First-principles data

rock-salt lead monotelluride (space group Fm-3m), Zn-for-Pb substitution (Zn_Pb), 1/16 substitution / HSE06 (remark: doubtful: it includes the strain energy of another functional's geometry) / ΔE_sub 0.50 eV
TiAl3-type Pd3In (space group I4/mmm), Rh substituting for Pd (site 2 of 2), 1 in 24 / optPBE-vdW (remark: doubtful: it includes the strain energy of another functional's geometry) / ΔE_sub 0.73 eV
TiV3In2C2 (space group P3m1), Ta substituting for Ti, 1 in 4 / PET-OMat-S (machine-learned potential) / ΔE_sub 0.56 eV
Ba2As (space group I4/mmm), P-for-As substitution (P_As), 1/10 substitution / PET-OMAD-S (machine-learned potential) / ΔE_sub 0.31 eV
TiMo3C2N2 (space group P3m1), B-for-C substitution (B_C) (next to 3 Mo and 3 Ti), 1/8 substitution / r2SCAN / ΔE_sub 0.85 eV
Sr2Ag3Zn (space group Fmmm), Hf-for-Sr substitution (Hf_Sr) (next to 8 Ag and 4 Zn), 1/12 substitution / BEEF-vdW (remark: doubtful: it includes the strain energy of another functional's geometry) / ΔE_sub 2.31 eV
BeAg2SiTe4 (space group I-4), In-for-Si substitution (In_Si), 1/4 substitution / r2SCAN / ΔE_sub -0.36 eV
Pt2CuS4 (space group P2/m), Zn substituting for Cu, 1 in 4 / PBEsol / ΔE_sub -0.19 eV
cadmium carbodiimide (space group R-3m), Ge-for-Cd substitution (Ge_Cd), 1/16 substitution / r2SCAN / ΔE_sub 1.62 eV
A15 Mo3Ge (space group Pm-3n), Cu substituting for Ge, 1 in 8 / MACE-MPA-0 (machine-learned potential) / ΔE_sub 1.03 eV
Mo3Co3Al2 (space group R32), Zn-for-Al substitution (Zn_Al), 1/8 substitution / HSE06 / ΔE_sub 0.85 eV
Ca2PtPd3Ga4 (space group C222), Cd substituting for Ga (site 2 of 3), 1 in 12 / GAM (remark: doubtful: it includes the strain energy of another functional's geometry) / ΔE_sub 0.59 eV
MoN (space group P31c), Cu substituting for Mo (site 1 of 2), 1 in 16 / r2SCAN / ΔE_sub 2.30 eV
Al6C3N2 (space group R-3m), S-for-C substitution (S_C) (6-fold site), 1/12 substitution / r2SCAN / ΔE_sub 1.69 eV
Si11C (space group Pmm2), Bi-for-Si substitution (Bi_Si) (site 5 of 7), 1/44 substitution / r2SCAN / ΔE_sub 1.67 eV
HgRhF6 (space group R-3), Au-for-Hg substitution (Au_Hg), 1/4 substitution / PBEsol / ΔE_sub 2.08 eV
ZrCuGa (space group Pnma), Li-for-Cu substitution (Li_Cu), 1/8 substitution / HSE06 / ΔE_sub 0.43 eV
Ti2Mo3Si3 (space group C2/c), Hf substituting for Ti, 1 in 8 / r2SCAN+rVV10 (remark: doubtful: it includes the strain energy of another functional's geometry) / ΔE_sub 0.29 eV
Y2RuNiGa4 (space group Amm2), Ta-for-Y substitution (Ta_Y) (next to 10 Ga and 3 Ni), 1/8 substitution / r2SCAN+SOC / ΔE_sub 1.93 eV
MgTl2MnF6 (space group Fm-3m), O-for-F substitution (O_F), 1/18 substitution / r2SCAN+rVV10 / ΔE_sub 2.35 eV
CoNiSi (space group Pnma), Pd-for-Si substitution (Pd_Si), 1/8 substitution / PET-OMat-S (machine-learned potential) / ΔE_sub 2.69 eV
LiBa2ReN4 (space group P2_1/m), Tc-for-Re substitution (Tc_Re), 1/4 substitution / HSE06 (remark: doubtful: two programs disagree under PBEsol) / ΔE_sub 0.86 eV
Zr4GaGe7 (space group C2), Zn substituting for Ga, 1 in 4 / r2SCAN+rVV10 / ΔE_sub 0.43 eV
wolframite indium orthotantalate (space group P2/c), Nb-for-In substitution (Nb_In), 1/4 substitution / PBEsol / ΔE_sub -0.67 eV